Computed values

## K2InAs2 (C2/m, monoclinic)
r2SCAN+rVV10 results
nearest neighbours (As–As): 2.54 Å
nearest neighbours (In–As): 2.71 Å
nearest neighbours (K–As): 3.16 Å

## YRhSn (Pnma)
DFT (r2SCAN) results
nearest neighbours (Rh–Sn): 2.68 Å
nearest neighbours (Y–Rh): 2.88 Å

## Sc3NbRh4 (P4/mmm, tetragonal)
DFT (r2SCAN) results
nearest neighbours (Sc–Rh): 2.76 Å
nearest neighbours (Nb–Rh): 2.78 Å

## Y2CoRhZn (Imm2, orthorhombic)
DFT (r2SCAN) results
nearest neighbours (Co–Rh): 2.44 Å
nearest neighbours (Co–Zn): 2.56 Å
nearest neighbours (Y–Co): 2.83 Å

## Rb2KCo2F7 (Imm2, orthorhombic)
r2SCAN+U results
nearest neighbours (Co–F): 2.03 Å
nearest neighbours (Rb–F): 2.83 Å
nearest neighbours (K–F): 2.85 Å

## Y2CuPdO6 (P21/c, monoclinic)
r2SCAN+U results
nearest neighbours (Cu–O): 1.93 Å
nearest neighbours (Pd–O): 2.00 Å
nearest neighbours (Y–O): 2.26 Å

## Rb2AuNpO6 (I4/mmm, tetragonal)
DFT (r2SCAN) results
nearest neighbours (Np–O): 1.85 Å
nearest neighbours (Au–O): 1.98 Å
nearest neighbours (Rb–O): 2.95 Å

## SrGa2Si2 (I4/mmm, tetragonal)
DFT (r2SCAN) results
nearest neighbours (Si–Si): 2.42 Å
nearest neighbours (Ga–Si): 2.59 Å
nearest neighbours (Sr–Ga): 3.31 Å

## Sn5TeS4 (C2/m, monoclinic)
r2SCAN+rVV10 results
nearest neighbours (Sn–S): 2.70 Å
nearest neighbours (Sn–Te): 3.07 Å

## Ba3CaSn3 (Cmcm)
DFT (r2SCAN) results
nearest neighbours (Sn–Sn): 3.04 Å
nearest neighbours (Ca–Sn): 3.32 Å
nearest neighbours (Ba–Sn): 3.62 Å

## Sc4ZnGaO (Cmcm, orthorhombic)
DFT (r2SCAN) results
nearest neighbours (Sc–O): 2.12 Å
nearest neighbours (Sc–Zn): 2.77 Å
nearest neighbours (Sc–Ga): 2.78 Å

## CoMnGaSe4 (P4122, tetragonal)
DFT (r2SCAN) results
nearest neighbours (Co–Se): 2.41 Å
nearest neighbours (Ga–Se): 2.45 Å
nearest neighbours (Mn–Se): 2.60 Å

## Cs3KSb2O5 (Cm)
r2SCAN+rVV10 results
nearest neighbours (Sb–O): 1.91 Å
nearest neighbours (K–O): 2.71 Å
nearest neighbours (Cs–O): 2.88 Å

## Mg3Ir3Si8 (F-43m)
DFT (r2SCAN) results
nearest neighbours (Ir–Si): 2.41 Å
nearest neighbours (Mg–Ir): 2.83 Å
nearest neighbours (Mg–Si): 2.94 Å

## LiCaGa4 (P-6m2, hexagonal)
DFT (r2SCAN) results
nearest neighbours (Ga–Ga): 2.55 Å
nearest neighbours (Li–Ga): 2.83 Å
nearest neighbours (Ca–Ga): 3.02 Å

## Sc2MgCSb (P4/mmm, tetragonal)
DFT (r2SCAN) results
nearest neighbours (Mg–C): 2.17 Å
nearest neighbours (Sc–C): 2.28 Å
nearest neighbours (Sc–Sb): 3.15 Å

## CaIr2Ge2 (P4/nmm, tetragonal)
DFT (r2SCAN) results
nearest neighbours (Ir–Ge): 2.46 Å
nearest neighbours (Ca–Ge): 3.21 Å

## HfTi2AuN (P4/mmm, tetragonal)
DFT (r2SCAN) results
nearest neighbours (Ti–N): 2.06 Å
nearest neighbours (Hf–N): 2.21 Å
nearest neighbours (Hf–Au): 2.91 Å

## Ba6Te5Se (C2/m)
r2SCAN+rVV10 results
nearest neighbours (Ba–Se): 3.38 Å
nearest neighbours (Ba–Te): 3.47 Å

## WFe4Al (F-43m)
DFT (r2SCAN) results
nearest neighbours (Fe–Fe): 2.37 Å
nearest neighbours (Fe–Al): 2.78 Å
nearest neighbours (W–Fe): 2.79 Å

## C5H12AlN (P21/c, monoclinic)
r2SCAN+rVV10 results
nearest neighbours (H–C): 1.09 Å
nearest neighbours (N–C): 1.49 Å
nearest neighbours (H–Al): 1.60 Å

## TiV2Ir (Ama2)
DFT (r2SCAN) results
nearest neighbours (Ti–V): 2.40 Å
nearest neighbours (V–V): 2.41 Å
nearest neighbours (V–Ir): 2.68 Å

## Sr2HoIrO6 (C2/m)
DFT (r2SCAN) results
nearest neighbours (Ir–O): 1.95 Å
nearest neighbours (Ho–O): 2.19 Å
nearest neighbours (Sr–O): 2.54 Å

## Pt2HfGa (P63/mmc, hexagonal)
DFT (r2SCAN) results
nearest neighbours (Pt–Ga): 2.58 Å
nearest neighbours (Pt–Hf): 2.83 Å

## Bi3S4 (C2/m)
r2SCAN+rVV10 results
nearest neighbours (Bi–S): 2.74 Å

## C28H40N4O4 (P-1, triclinic)
r2SCAN+rVV10 results
nearest neighbours (H–N): 1.04 Å
nearest neighbours (C–H): 1.08 Å
nearest neighbours (C–O): 1.26 Å
nearest neighbours (N–N): 1.26 Å
nearest neighbours (C–C): 1.38 Å

## Rb3AgF4 (Pmn21)
DFT (r2SCAN) results
nearest neighbours (Ag–F): 2.34 Å
nearest neighbours (Rb–F): 2.69 Å

## Sc3Rh2Ag (P4/mmm, tetragonal)
DFT (r2SCAN) results
nearest neighbours (Sc–Rh): 2.77 Å
nearest neighbours (Sc–Ag): 2.98 Å

## pyrochlore Hg2Ni2SF6
r2SCAN+U results
nearest neighbours (Ni–F): 2.04 Å
nearest neighbours (Hg–S): 2.32 Å

## Ca3Pt2In3 (P-62m, hexagonal)
DFT (r2SCAN) results
nearest neighbours (Pt–In): 2.86 Å
nearest neighbours (Ca–Pt): 3.03 Å

## Ag3TaO4 (C2/c, monoclinic)
DFT (r2SCAN) results
nearest neighbours (Ta–O): 1.85 Å
nearest neighbours (Ag–O): 2.15 Å

## Ca2Rh3Pt (R-3m, rhombohedral)
DFT (r2SCAN) results
nearest neighbours (Rh–Rh): 2.65 Å
nearest neighbours (Rh–Pt): 2.67 Å
nearest neighbours (Ca–Pt): 3.11 Å